[MACE-MPA-0 (machine-learned potential)] CdSnS3 (R-3): bulk modulus = 62 GPa
[PBEsol] ScInO3 (R3c, no. 161): bulk modulus = 175 GPa